First-principles data

At the r2SCAN meta-GGA level, rutile zinc(II) fluoride shows a Vzz at the Zn nucleus of 2.05 ×10²¹ V/m², an EFG asymmetry (Zn) of 0.09, a magnitude of e²qQ/h at the Zn site of 6.04 MHz, a maximum zinc nuclear quadrupole resonance (NQR) frequency of 1.81 MHz, a Vzz at the F nucleus of -8.39 ×10²¹ V/m² and an EFG asymmetry (F) of 0.40.

At the r2SCAN meta-GGA level, Sc2PdGe3 (#8) shows a Vzz at the Pd nucleus of 4.61 ×10²¹ V/m², an EFG asymmetry (Pd) of 0.70, a magnitude of e²qQ/h at the Pd site of 73.5 MHz and a maximum palladium nuclear quadrupole resonance (NQR) frequency of 20.4 MHz.